First-principles data

## initially bare TiN(100), then modified (N replaced by 2 O: 5.6 per nm²), recoil ejection of TiO from the surface, kick along the outward normal to the group TiO as a whole with ligands that it shared with its neighbours, which has 1 Ti-N, 3 Ti-O and 1 O-Ti bonds to the surface and whose Ti is outermost, 0.71 nm² cell at 0 K, one trajectory after a recoil of 13.4 eV
r2SCAN molecular dynamics results
sum of the sphere-projected local magnetic moments on the TiO at 8.54 fs: 0.00 Bohr magnetons
sum of the sphere-projected local magnetic moments on the TiO at 18.08 fs: 0.58 Bohr magnetons
sum of the sphere-projected local magnetic moments on the TiO at 28.88 fs: 0.77 Bohr magnetons
sum of the sphere-projected local magnetic moments on the TiO at 39.78 fs: 0.92 Bohr magnetons
sum of the sphere-projected local magnetic moments on the TiO at 53.32 fs: 0.90 Bohr magnetons
sum of the sphere-projected local magnetic moments on the TiO at 69.94 fs: 1.01 Bohr magnetons